Simulation summary

formula, space group, case, functional, remark, largest atomic shift in the host crystal [angstrom]
rhombohedral Ag6Cu, "R-3, rhombohedral", "neutral N interstitial defect, 28-atom cell", r2SCAN, -, 0.236
tetragonal CuGeSr, "P4/nmm, tetragonal", "neutral interstitial Ge, 24-atom cell", r2SCAN, -, 1.248
Ti4PdS8, C2/m, "neutral Pd interstitial, 26-atom cell", r2SCAN, -, 0.062
triclinic AsAuTe, "P-1, triclinic", "neutral H interstitial defect, 30-atom cell", PBEsol, -, 0.741
orthorhombic PdRh2Y5, "Fmmm, orthorhombic", "neutral interstitial Rh, 32-atom cell", r2SCAN, -, 0.694
trigonal Al3CoLa3Sn2, "P31m, trigonal", "neutral Co-on-La antisite defect, 27-atom cell", r2SCAN, doubtful, 0.225
spinel Co2CuO4, -, "neutral F interstitial defect, 28-atom cell", r2SCAN, -, 0.093
cubic AgCu4Gd, "F-43m, cubic", "neutral H interstitial defect, 24-atom cell", PBEsol, -, 0.173